Simulation summary

According to r²SCAN ΔSCF on r²SCAN+rVV10 geometries, a C atom (bonded to H, O and 2 C) of intact adsorbed AlMe2(OiPr) on α-cristobalite SiO2(101) surface with 4.9 single silanol groups per nm² (at a coverage of 0.61/nm²) (remark: not checked against measurements) has a core-level C 1s binding-energy shift (relative to C bonded to H, O and 2 C in gaseous AlMe2(OiPr)) of -0.11 eV, an initial-state part of the C 1s shift (relative to C bonded to H, O and 2 C in gaseous AlMe2(OiPr)) of 0.51 eV and a final-state (screening) part of the C 1s shift (relative to C bonded to H, O and 2 C in gaseous AlMe2(OiPr)) of -0.62 eV.